DFT results

With transition-state theory on optB88-vdW//r2SCAN+rVV10, we obtain for the reaction WF6 → WF5* + F* on amorphous HfO2 with 6.7 OH per nm² (1.19 nm² cell, gas at 10 Pa) (remark: r2SCAN+rVV10 missed its lab check on sticking probabilities; a higher saddle may lie on the way; includes a rearrangement of the surface; one patch of a glass that a learned potential made; other bonds change too) a common logarithm of the forward reaction rate coefficient (per second, from the adsorbed state) at 250 °C of 6.4.

Calculations on the reaction Ru(dmbd)(CO)2* + H2 → Ru(dmbd)(CO)(H2)* + CO on a-TiO$_{2}$ substrate with 4.1 OH per nm² after the Ru(DMBD)(CO)$_{3}$ precursor has reacted to give surface-bound Ru(DMBD)(CO)$_{2}$ and free CO (surface cell area 1.46 nm², p = 10 Pa) with transition-state theory on rev-vdW-DF2//r2SCAN+rVV10 (remark: not checked against measurements; one patch of a glass that a learned potential made; the ligand could probably leave far faster unaided; with estimated vibrations) yield a common logarithm of the forward reaction rate coefficient (per second, from the adsorbed state) at 250 °C of -3.3.

Calculations on the reaction O-[C3H9Si]* + HfCl4 → O-HfCl3* + [C3H9Si]Cl at a full inhibitor layer of (dimethylamino)trimethylsilane (bound by SiMe3(NMe2) + H* → SiC3H9* + C2H7N; 2.7 per nm²), less one molecule per cell, on OH-terminated a-MoO$_{3}$ (4.1 OH/nm²) as a model for molybdenum native oxide (surface cell area 1.46 nm², p = 10 Pa) with transition-state theory on rev-vdW-DF2//r2SCAN+rVV10 (remark: not checked against measurements; one patch of a glass that a learned potential made; with estimated vibrations) yield a common logarithm of the forward reaction rate coefficient (per second, from the adsorbed state) at 250 °C of -3.3.

Calculations on the reaction AlMe2(OiPr) → C5H12AlO* + H* (by C-H scission; AlMe2(OiPr) = isopropoxodimethylaluminium) at a full inhibitor layer of acetic acid (bound by AcOH → C2H3O2* + ½ H2; 6.7 per nm²), less one molecule per cell, on Cu (111), bare (surface cell area 1.48 nm², p = 10 Pa) with transition-state theory on optB88-vdW//r2SCAN+rVV10 (remark: not checked against measurements; the inhibitors move aside, over an unknown barrier; with estimated vibrations) yield a common logarithm of the forward reaction rate coefficient (per second, from the adsorbed state) at 250 °C of -1.8.